gas-phase reaction Al(OMe)3 + NH3 → Al(NH2)(OMe)2 + MeOH
functional: PBE0-D3(BJ)
remark: not checked against measurements; the saddle lies below the separated products; the reactants first form a complex; the barrier from the reactants' complex may be much higher
single-step enthalpy barrier at 298 K from separated reactants: -41.2 kJ/mol
activation entropy ΔS‡ at 298 K and 1 bar, elementary step, referenced to the isolated reactants: -142 J/(mol K)

gas-phase reaction Hf(CH3)2Cp2 + SiF(OH)(OSiH3)2 → Hf(OSiF(OSiH3)2)(CH3)Cp2 + CH4, second reactant: a molecular model of a silanol beside a fluoride; surface modeled: silica
functional: ωB97M-V//ωB97X-D3(BJ)
remark: not checked against measurements
enthalpy of the singlet transition state relative to the separated reactants at 298 K: 1.3 kJ/mol

formation of SiH2ClSiCl3 from SiH2Cl2 and SiCl2 via gas-phase insertion
functional: PW6B95-D3(BJ)//ωB97X-D3(BJ)
remark: the same calculation in ωB97M-V missed its lab check on activation energies
enthalpy of the singlet transition state relative to the separated reactants at 298 K: 30.5 kJ/mol

gas-phase reaction Ta(NtBu)(NMe2)3 → Ta(NtBu)H(NMe2)2 + MeN=CH2
functional: ωB97M(2)//PBE0-D3(BJ)
remark: not checked against measurements; the saddle lies below the separated products
single-step barrier height in enthalpy at 298 K: 181.4 kJ/mol

the gas-phase ligand exchange Pt(MeCp)(CH3)3 + SiH2I2 → Pt(MeCp)(CH3)2I + SiH2ICH3
functional: ωB97M-V//ωB97X-D3(BJ)
remark: not checked against measurements; part of the path wasn't followed, so the barrier may be higher
enthalpy of the singlet transition state relative to the separated reactants at 298 K: 141.2 kJ/mol

ligand redistribution MoCl4(g) + SiH2I2(g) → MoCl3I(g) + SiH2ClI(g)
functional: r2SCAN-D4//ωB97X-D3(BJ)
remark: not checked against measurements
H(TS) − H(separated reactants) at 298 K on the triplet (S = 1) surface: 58.5 kJ/mol

gas-phase reaction Al(C2H5)2(hfac) → AlH(C2H5)(hfac) + C2H4, hfac: hexafluoroacetylacetonate
functional: CCSD(T)//PBE0-D3(BJ)
remark: the same calculation in ωB97M-V missed its lab check on main-group barriers
activation enthalpy of an individual reaction step at 298 K: 220.5 kJ/mol

the gas-phase reaction Zn(N(CH3)2)(C2H5) → ZnH(C2H5) + CH3NCH2
functional: RPBE//PBE0-D3(BJ)
remark: the same calculation in ωB97M-V missed its lab check on main-group barriers
activation enthalpy of an individual reaction step at 298 K: 161.1 kJ/mol

gas-phase reaction InBr3 + HF → InFBr2 + HBr
functional: CCSD(T)//ωB97M-V
remark: not checked against measurements; the saddle lies below the separated products; a lower saddle may have been missed; the barrier from the reactants' complex may be much higher
single-step enthalpy barrier at 298 K from separated reactants: 33.3 kJ/mol

gas-phase reaction TeH(NEt2) → TeH(NHEt) + C2H4
functional: ωB97M(2)//PBE0-D3(BJ)
remark: not checked against measurements
single-step barrier height in enthalpy at 298 K: 268.6 kJ/mol

the gas-phase reaction Ti(NEtMe)4 → Ti(NHMe)(NEtMe)3 + C2H4
functional: ωB97M-V//PBE0-D3(BJ)
remark: not checked against measurements
single-step barrier height in enthalpy at 298 K: 269.9 kJ/mol
activation Gibbs energy ΔG‡ at 298 K and 1 bar for a single step: 274 kJ/mol
activation Gibbs energy ΔG‡ at 500 K and 1 bar for a single step: 276 kJ/mol
activation Gibbs energy ΔG‡ at 700 K and 1 bar for a single step: 277 kJ/mol

gas-phase reaction MoO2Br2 + HCl → MoO2BrCl + HBr
functional: PW6B95-D3(BJ)//ωB97X-D3(BJ)
remark: the same calculation in ωB97M-V missed its lab check on activation energies
enthalpy of the singlet transition state relative to the separated reactants at 298 K: 54.7 kJ/mol

the gas-phase protolysis Zn(C2H5)2 + HCOOH → Zn(C2H5)(HCOO) + C2H6
functional: PW6B95-D3(BJ)//ωB97X-D3(BJ)
remark: the same calculation in ωB97M-V missed its lab check on activation energies
enthalpy of the singlet transition state relative to the separated reactants at 298 K: -0.5 kJ/mol

gas-phase reaction P(OEt)3 → P(OH)(OEt)2 + C2H4
functional: CCSD(T)//PBE0-D3(BJ)
remark: not checked against measurements
single-step barrier height in enthalpy at 298 K: 252.1 kJ/mol

the gas-phase reaction Ir(acac)(cod) + H2 → IrH(cod) + Hacac, acac: acetylacetonato, cod: 1,5-cyclooctadiene
functional: r2SCAN-D4//ωB97M-V
remark: not checked against measurements; the saddle lies below the separated products; oxidative addition wasn't searched
single-step enthalpy barrier at 298 K from separated reactants: 105.9 kJ/mol

gas-phase reaction Sr(OtBu)2 → Sr(OH)(OtBu) + Me2C=CH2
functional: r2SCAN-D4//PBE0-D3(BJ)
remark: not checked against measurements
single-step barrier height in enthalpy at 298 K: 246.8 kJ/mol

gas-phase reaction Co(EtCp)2 → Co(EtCp)(CH3) + cyclo[C(CH2)CHCHCHCH]
functional: ωB97M(2)//PBE0-D3(BJ)
remark: the same calculation in ωB97M-V missed its lab check on main-group barriers; the saddle lies below the separated products; a ground state's spin is unsure; a bond opens before this saddle, over an unknown barrier; the products need a change of spin
activation enthalpy of an individual reaction step at 298 K: 278.9 kJ/mol

gas-phase reaction Ga(NMe2)3 + H2S → Ga(NMe2)2(SH) + HNMe2
functional: ωB97M(2)//PBE0-D3(BJ)
remark: not checked against measurements; the reactants first form a complex; the barrier from the reactants' complex may be much higher
single-step enthalpy barrier at 298 K from separated reactants: -1.2 kJ/mol

the gas-phase reaction SnH3(SiMe3) → SnH2 + SiHMe3
functional: CCSD(T)//PBE0-D3(BJ)
remark: not checked against measurements
single-step barrier height in enthalpy at 298 K: 121.1 kJ/mol

gas-phase reaction AsI3 + NH3 → AsI2(NH2) + HI
functional: CCSD(T)//PBE0-D3(BJ)
remark: not checked against measurements; the saddle lies below the separated products; the barrier from the reactants' complex may be much higher
single-step enthalpy barrier at 298 K from separated reactants: 56.0 kJ/mol

gas-phase protolysis MoH2Cp2 + HCOOH → MoH2(HCOO)Cp + CpH
functional: r2SCAN-D4//ωB97X-D3(BJ)
remark: the same calculation in ωB97M-V missed its lab check on activation energies; the saddle lies below the separated products
enthalpy of the singlet transition state relative to the separated reactants at 298 K: 117.9 kJ/mol

gas-phase reaction CH3NHCH2CH2N(CH3)CH3 → CH3N(CH3)CH2CH2NCH2 + H2
functional: optB88-vdW//PBE0-D3(BJ)
remark: the same calculation in ωB97M-V missed its lab check on main-group barriers
activation enthalpy of an individual reaction step at 298 K: 247.4 kJ/mol

the gas-phase reaction MoO2(Me-amd)2 + NH3 → MoO2(NH2)(Me-amd) + HMe-amd, Me-amd: N,N'-dimethylacetamidinato
functional: ωB97M(2)//PBE0-D3(BJ)
remark: not checked against measurements; the saddle lies below the separated products; the barrier from the reactants' complex may be much higher
single-step enthalpy barrier at 298 K from separated reactants: 22.5 kJ/mol

gas-phase reaction GaCl2(OMe) → GaHCl2 + HCHO
functional: PBE0-D3(BJ)
remark: not checked against measurements
single-step barrier height in enthalpy at 298 K: 157.3 kJ/mol
activation entropy ΔS‡ at T = 298 K and p = 1 bar for a single step: -14 J/(mol K)

the gas-phase reaction SiH2Br2 + NH3 → SiH2Br(NH2) + HBr
functional: CCSD(T)//PBE0-D3(BJ)
remark: not checked against measurements; the barrier from the reactants' complex may be much higher
single-step enthalpy barrier at 298 K from separated reactants: 25.0 kJ/mol

gas-phase reaction Al(dmap)(CH3)2 → Al(CH3N(CH3)CHCH(CH3)O)(CH3) + CH4, dmap: 1-dimethylamino-2-propoxide
functional: RPBE//PBE0-D3(BJ)
remark: the same calculation in ωB97M-V missed its lab check on main-group barriers
activation enthalpy of an individual reaction step at 298 K: 234.4 kJ/mol

reaction TaBr5(g) + SiH4(g) → Ta(SiH3)Br4(g) + HBr(g)
functional: PW6B95-D3(BJ)//ωB97X-D3(BJ)
remark: not checked against measurements
enthalpy of the singlet transition state relative to the separated reactants at 298 K: 125.8 kJ/mol

the gas-phase reaction AlCl2(NHEt) → AlHCl2 + HN=CHMe
functional: CCSD(T)//PBE0-D3(BJ)
remark: not checked against measurements; the saddle lies below the separated products
single-step barrier height in enthalpy at 298 K: 148.8 kJ/mol

the gas-phase silylation Al(CH3)3 + SiHCl3 → Al(SiCl3)(CH3)2 + CH4
functional: r2SCAN-D4//ωB97X-D3(BJ)
remark: not checked against measurements
enthalpy of the singlet transition state relative to the separated reactants at 298 K: 89.7 kJ/mol

the gas-phase protolysis Al(CH3)2Cl + CH3OH → Al(CH3O)(CH3)Cl + CH4
functional: PW6B95-D3(BJ)//ωB97X-D3(BJ)
remark: the same calculation in ωB97M-V missed its lab check on activation energies
enthalpy of the singlet transition state relative to the separated reactants at 298 K: -21.8 kJ/mol

gas-phase reaction Ir(EtCp)(cod) → IrH(cod) + cyclo[C(CHCH3)CHCHCHCH], cod: 1,5-cyclooctadiene
functional: PBE0-D3(BJ)
remark: the same calculation in ωB97M-V missed its lab check on main-group barriers; the saddle lies below the separated products
activation enthalpy of an individual reaction step at 298 K: 309.7 kJ/mol
one-step entropy of activation (298 K, 1 bar): 6 J/(mol K)

gas-phase ligand exchange Si(CH3)3(N(CH3)2) + BH3 → SiH(CH3)3 + BH2N(CH3)2
functional: r2SCAN-D4//ωB97X-D3(BJ)
remark: not checked against measurements
enthalpy of the singlet transition state relative to the separated reactants at 298 K: -45.8 kJ/mol